Formula  Space group  System  Functional  Remark  Result
Mo  Im-3m  free-standing 0.6 nm diameter [110] nanowire, 8 atoms/cell  RPBE on rescaled r²SCAN geometries  not checked against measurements  excess energy over the bulk crystal (0 K) 1.829 eV/atom; excess energy per nominal surface area (0 K) 2.76 J/m²
Cu  Fm-3m  free-standing 1.02 nm diameter [110] nanowire, 18 atoms/cell  PBEsol on rescaled r²SCAN geometries  not checked against measurements  excess energy over the bulk crystal (0 K) 0.516 eV/atom; excess energy per nominal surface area (0 K) 1.85 J/m²
WC  P-6m2  free-standing 0.87 nm diameter [0001] nanowire, 16-atom W8C8 repeat unit  r²SCAN  not checked against measurements; magnetic here, unlike the bulk, perhaps spuriously  excess energy over the bulk crystal (0 K) 1.110 eV/atom; excess energy per nominal surface area (0 K) 3.68 J/m²
RhSi  P2_13  free-standing 1.06 nm diameter [100] nanowire, 32-atom Rh16Si16 repeat unit  PBEsol on rescaled r²SCAN geometries  not checked against measurements  excess energy over the bulk crystal (0 K) 0.586 eV/atom; excess energy per nominal surface area (0 K) 1.94 J/m²
Al3Ti  I4/mmm  free-standing 0.79 nm thick (101) film, D022 structure, 9 atomic layers, both faces Al-terminated and cut 0.87 Å above the next Al layer  r²SCAN  not checked against measurements  excess energy over the bulk crystal (0 K, surplus atoms referred to Al metal) 0.413 eV/atom; excess energy per nominal surface area (0 K, surplus atoms referred to Al metal) 1.66 J/m²
RuAl  Pm-3m  free-standing 1.81 nm thick (111) film, 21 atomic planes thick, aluminum outermost on each side  PBEsol on rescaled r²SCAN geometries  not checked against measurements  excess energy over the bulk crystal (0 K, surplus atoms referred to Al metal) 0.190 eV/atom; excess energy per nominal surface area (0 K, surplus atoms referred to Al metal) 2.08 J/m²
Os  P6_3/mmc  free-standing 0.55 nm diameter [10-10] nanowire, 8 atoms/cell  PBEsol on rescaled r²SCAN geometries  not checked against measurements  excess energy over the bulk crystal (0 K) 2.622 eV/atom; excess energy per nominal surface area (0 K) 4.13 J/m²
WSi2  I4/mmm  free-standing 1.19 nm thick (101) film, 12 atomic planes, both surfaces ending in Si 0.99 Å above the adjacent W plane as cut  RPBE on rescaled r²SCAN geometries  not checked against measurements  excess energy over the bulk crystal (0 K) 0.283 eV/atom; excess energy per nominal surface area (0 K) 1.97 J/m²
Ru2Si  Pnma  free-standing 0.45 nm diameter [010] nanowire, 5 atoms per repeat, as Ru3Si2  PBEsol on rescaled r²SCAN geometries  not checked against measurements  excess energy over the bulk crystal (0 K, surplus atoms referred to diamond Si) 1.993 eV/atom; excess energy per nominal surface area (0 K, surplus atoms referred to diamond Si) 2.81 J/m²
Au  Fm-3m  free-standing 0.44 nm thick (110) film, thickness of 3 atomic planes  RPBE on rescaled r²SCAN geometries  not checked against measurements  excess energy over the bulk crystal (0 K) 0.373 eV/atom; excess energy per nominal surface area (0 K) 0.72 J/m²
W  Im-3m  free-standing 1.83 nm thick (111) film, 20 atomic layers  r²SCAN  not checked against measurements  excess energy over the bulk crystal (0 K) 0.416 eV/atom; excess energy per nominal surface area (0 K) 3.82 J/m²
CoSi2  Fm-3m  free-standing 1.64 nm diameter [100] nanowire, 90-atom Co30Si60 repeat unit  PBEsol on rescaled r²SCAN geometries  not checked against measurements; partly reconstructed from the ideal cut  excess energy over the bulk crystal (0 K) 0.425 eV/atom; excess energy per nominal surface area (0 K) 2.24 J/m²
MoSi2  I4/mmm  free-standing 0.91 nm thick (110) film, thickness of 4 atomic planes  RPBE on rescaled r²SCAN geometries  not checked against measurements  excess energy over the bulk crystal (0 K) 0.377 eV/atom; excess energy per nominal surface area (0 K) 2.01 J/m²
Al  Fm-3m  free-standing 1.13 nm thick (110) film, thickness of 8 atomic planes  PBEsol on rescaled r²SCAN geometries  not checked against measurements  excess energy over the bulk crystal (0 K) 0.203 eV/atom; excess energy per nominal surface area (0 K) 1.14 J/m²
MoP  P-6m2  free-standing 0.59 nm diameter [0001] nanowire, 6-atom Mo3P3 repeat unit  PBEsol on rescaled r²SCAN geometries  not checked against measurements  excess energy over the bulk crystal (0 K) 1.250 eV/atom; excess energy per nominal surface area (0 K) 2.07 J/m²
TiN  Fm-3m  free-standing 1.19 nm diameter [100] nanowire, 50-atom Ti25N25 repeat unit  PBEsol on rescaled r²SCAN geometries  not checked against measurements  excess energy over the bulk crystal (0 K) 0.354 eV/atom; excess energy per nominal surface area (0 K) 1.81 J/m²